First-principles data

crystal & space group & case & theory & mean atomic volume [A^3/atom] \\
\hline
orthorhombic In$_2$S & Cmcm & -4.5% biaxial strain in the (001) plane & SCAN+rVV10 & 22.3 \\